DFT results

HfGe2 (Amm2) | r2SCAN meta-GGA | mass density 9.98 g cm⁻³ | formation energy ΔEcp relative to the most competing phases 61 meV atom⁻¹ | crystal binding energy relative to isolated atoms 5.13 eV/atom | DOS at the Fermi level 0.29 per eV per atom
TiNb2MoC4 (P21/m) | r2SCAN meta-GGA | magnetization M 0.00 μB per atom
Na3Ba4AgTe3SeF4 (#8) | r2SCAN+rVV10 | B0 40 GPa
Mg3Hg2Be5F20 (#88), gap: HSE06, wavelength: 589, thickness: 500 | r2SCAN with independent particles and HSE06's gap, at long wavelengths | zero-frequency IPA refractive index n(0) 1.50 | independent-particle birefringence Δn in the long-wavelength limit 0.004
Ti6Co8Be15 (#225), (210) surface plane | r2SCAN meta-GGA | surface energy 2.60 J m⁻²
Pt2RhSi (#63), (131) surface plane | r2SCAN meta-GGA | surface energy 1.90 J m⁻²
Cu(BF4)F2 (P21/c) | r2SCAN+rVV10 | magnetization M 0.00 μB per atom
Ti7C6Te (#194) | DFT (PBEsol) | magnetization M 0.00 μB per atom
LuZn3AuO5 (R3m) | r2SCAN meta-GGA | ΔEf -1.94 eV/atom
PrNb3O9 (#33) | HSE06 hybrid DFT (remark: 4f levels left out) | calculated minimum direct band gap 3.66 eV
AcCo2Si2 (#62), (001) surface plane, ISPIN = 1 | r2SCAN meta-GGA | surface energy 1.10 J m⁻²
La3MgN (#221) | r2SCAN+rVV10 | volume per atom 27.5 Å³ per atom